[LDA] O1-NiO2 (P-3m1), sheet, 1 layer (remark: doubtful): directionally averaged hole effective mass (harmonic mean) = 4.087 m₀
[GGA-PBEsol] HfTa2C3 (P-3m1), (10-10) surface, 11.0 Å film: work function φ = 4.49 eV